| compound | method | remark | result |
|---|---|---|---|
| melt-quenched amorphous ZrO₂-Sc₂O₃-Al₂O₃ (molar ratio 83.7:12.8:3.5) | DFT-r2SCAN | a learned potential made the glass | static dielectric constant 24.0 |
| a-Co₆₄B₂₆Si₁₀ | DFT-r2SCAN | a learned potential made the glass | mass per unit volume 7.662 g cm⁻³; average CN 12.0; bond length (mean) 2.368 Å; energy of formation ΔE_f -0.0763 eV per atom |
| melt-quenched amorphous Hf₀.₉₃Al₀.₀₇O₀.₉₆N₀.₆₇ | r²SCAN+rVV10 | a learned potential made the glass | mass per unit volume 9.647 g cm⁻³; Young's modulus 170 GPa; average cation coordination number 5.87; bond length (mean) 2.113 Å; energy of formation ΔE_f -2.85 eV per atom |
| melt-quenched amorphous Ge₄₉Se₃₄Sb₁₇ | r²SCAN with HSE06's shift | a learned potential made the glass | n (λ = 1550 nm) 4.337 |
| amorphous Ge33As28Se23S16 | r²SCAN+rVV10 | a learned potential made the glass | mass per unit volume 4.305 g cm⁻³; Young's modulus 29.1 GPa; average CN 2.94; bond length (mean) 2.409 Å; energy of formation ΔE_f -0.0836 eV per atom |
| melt-quenched amorphous S₆₁As₃₉ | r²SCAN+rVV10 | a learned potential made the glass | mass per unit volume 3.074 g cm⁻³; Young's modulus 13.9 GPa; average CN 2.39; bond length (mean) 2.279 Å; energy of formation ΔE_f -0.0682 eV per atom |
| melt-quenched amorphous Al₂O₃-MgO (molar ratio 62.6:37.4) | r²SCAN+rVV10 | a learned potential made the glass | mass per unit volume 3.045 g cm⁻³; Young's modulus 137 GPa; average cation coordination number 4.47; bond length (mean) 1.846 Å; energy of formation ΔE_f -3.17 eV per atom |
| amorphous Si41Te59 | DFT-r2SCAN | a learned potential made the glass | static dielectric constant 11.8 |
| amorphous Ta56Zr44 oxide | r²SCAN with HSE06's shift | a learned potential made the glass | calculated Tauc gap 4.70 eV; n (λ = 633 nm) 2.189 |
| melt-quenched amorphous BaO-Ta₂O₅ (molar ratio 66.7:33.3) | r²SCAN with HSE06's shift | a learned potential made the glass | calculated Tauc gap 5.27 eV; n (λ = 633 nm) 1.888 |
| melt-quenched amorphous Ge₄₅Te₃₉Se₁₆ | r²SCAN with HSE06's shift | a learned potential made the glass | n (λ = 1550 nm) 4.233 |
| melt-quenched amorphous Te₈₀Si₈Se₇Sb₅ | r²SCAN+rVV10 | a learned potential made the glass | mass per unit volume 5.361 g cm⁻³; Young's modulus 19.3 GPa; average CN 2.42; bond length (mean) 2.734 Å; energy of formation ΔE_f 0.0458 eV per atom |
| melt-quenched amorphous SiO₂-B₂O₃-BaO (molar ratio 70.1:14.9:14.9) | r²SCAN+rVV10 | a learned potential made the glass | mass per unit volume 2.770 g cm⁻³; Young's modulus 50.2 GPa; average cation coordination number 4.31; bond length (mean) 1.884 Å; energy of formation ΔE_f -2.92 eV per atom |
| melt-quenched amorphous Si₀.₅Al₀.₃Ca₀.₁Mg₀.₁ON₀.₄₃ | r²SCAN+rVV10 | a learned potential made the glass | mass per unit volume 2.830 g cm⁻³; Young's modulus 128 GPa; average cation coordination number 4.31; bond length (mean) 1.861 Å; energy of formation ΔE_f -2.48 eV per atom |
| melt-quenched amorphous Nb₂O₅-La₂O₃ (molar ratio 82:18) | r²SCAN with HSE06's shift | a learned potential made the glass | calculated Tauc gap 4.22 eV |
| melt-quenched amorphous La₀.₆₆Al₀.₃₄O₁.₁₇N₀.₂₂ | DFT-r2SCAN | a learned potential made the glass | static dielectric constant 21.4 |
| melt-quenched amorphous SiO₂-CaO-Y₂O₃ (molar ratio 69.6:21.7:8.7) | r²SCAN+rVV10 | a learned potential made the glass | mass per unit volume 3.014 g cm⁻³; Young's modulus 68.4 GPa; average cation coordination number 4.73; bond length (mean) 1.955 Å; energy of formation ΔE_f -3.20 eV per atom |
| melt-quenched amorphous In₀.₉₅Ga₀.₀₅O₁.₅ | DFT-r2SCAN | a learned potential made the glass | static dielectric constant 15.6 |
| melt-quenched amorphous Sb₄₈Te₃₅Ge₁₇ | r²SCAN with HSE06's shift | a learned potential made the glass; this method failed a lab check: Tauc gap, between like materials | calculated Tauc gap 0.253 eV |
| melt-quenched amorphous Ge₄₇Se₃₈Te₁₅ | r²SCAN with HSE06's shift | a learned potential made the glass; this method failed a lab check: Tauc gap, between like materials | calculated Tauc gap 0.772 eV |
| melt-quenched amorphous Hf₀.₆₇Mg₀.₃₃O₁.₃₆N₀.₂ | r²SCAN with HSE06's shift | a learned potential made the glass | calculated Tauc gap 4.32 eV; n (λ = 633 nm) 2.092 |
| melt-quenched amorphous Si₀.₈₆B₀.₁₄O₁.₂₂N₀.₄₇ | DFT-r2SCAN | a learned potential made the glass | static dielectric constant 4.73 |
| melt-quenched amorphous Al₂O₃-Nb₂O₅ (molar ratio 84:16) | r²SCAN+rVV10 | a learned potential made the glass | mass per unit volume 3.664 g cm⁻³; Young's modulus 158 GPa; average cation coordination number 4.90; bond length (mean) 1.853 Å; energy of formation ΔE_f -3.15 eV per atom |
| melt-quenched amorphous HfO₂-SiO₂-ZrO₂ (27 mol% SiO₂ and 6 mol% ZrO₂, balance HfO₂) | r²SCAN with HSE06's shift | a learned potential made the glass | calculated Tauc gap 5.80 eV; n (λ = 633 nm) 1.913 |
| amorphous Ge35Te46Se19 | r²SCAN with HSE06's shift | a learned potential made the glass; this method failed a lab check: Tauc gap, between like materials | calculated Tauc gap 0.612 eV |
| melt-quenched amorphous Hf₀.₆Ba₀.₄O₀.₆₄N₀.₆₄ | DFT-r2SCAN | a learned potential made the glass | static dielectric constant 18.0 |
| melt-quenched amorphous In₂O₃-MgO-ZnO-GeO₂ (molar ratio 42.9:40:10:7.1) | DFT-r2SCAN | a learned potential made the glass | static dielectric constant 13.3 |
| amorphous In40Sn37Ga23 oxide | r²SCAN+rVV10 | a learned potential made the glass | mass per unit volume 6.481 g cm⁻³; Young's modulus 122 GPa; average cation coordination number 5.61; bond length (mean) 2.077 Å; energy of formation ΔE_f -1.82 eV per atom |
| melt-quenched amorphous SiO₂-Al₂O₃-TiO₂ (molar ratio 57.1:14.3:28.6) | r²SCAN with HSE06's shift | a learned potential made the glass | calculated Tauc gap 4.62 eV; n (λ = 633 nm) 1.681 |
| amorphous Al87Zr13 oxynitride with 41% N | r²SCAN with HSE06's shift | a learned potential made the glass | calculated Tauc gap 4.05 eV; n (λ = 633 nm) 1.972 |
| melt-quenched amorphous Al₂O₃-HfO₂ (molar ratio 33.3:66.7) | r²SCAN+rVV10 | a learned potential made the glass | mass per unit volume 6.900 g cm⁻³; Young's modulus 167 GPa; average cation coordination number 5.55; bond length (mean) 1.978 Å; energy of formation ΔE_f -3.50 eV per atom |
| melt-quenched amorphous Ga₂O₃ | r²SCAN with HSE06's shift | a learned potential made the glass | n (λ = 633 nm) 1.896 |